{"formula": "Heusler FeCo2In", "case": "(1 1 0) face, film 4.2 angstroms in thickness", "xc": "PW91", "electronic density of states near the Fermi level (within about 0.2 eV) [states/eV per atom]": 1.222, "degree of spin polarisation around EF [%]": -57.16, "largest local magnetic moment (spin contribution) [μB]": 2.736}
{"formula": "Ag3AsO4", "sg": "P-43n", "xc": "DFT-PBEsol", "remark": "doubtful", "electronic density of states near the Fermi level (within about 0.4 eV) [states/eV per atom]": 0.110}